We ran HISS on the (110) facet of cubic HfTiMoNi (space group F$\bar{4}$3m) (d$_{slab}$ = 4.4 Å) (remark: doubtful: it includes the strain energy of another functional's geometry) and found that its γ$_{surf}$ is 2.21 J m⁻². When the (101) facet of tetragonal VPt$_{4}$ (space group I4/m) (d$_{slab}$ = 9.8 Å) is calculated with PET-OMat-S (machine-learned potential), the γ$_{surf}$ is 2.15 J m⁻². When the (110) facet of tetragonal Y$_{4}$Au$_{5}$In (space group P4/mmm) (d$_{slab}$ = 10.0 Å) is calculated with DFT (PBEsol), the γ$_{surf}$ is 0.96 J m⁻². When the (100) facet of orthorhombic BaSrSi (space group Pnma) (d$_{slab}$ = 4.2 Å) is calculated with HISS+SOC (remark: doubtful: it includes the strain energy of another functional's geometry), the γ$_{surf}$ is 0.47 J m⁻².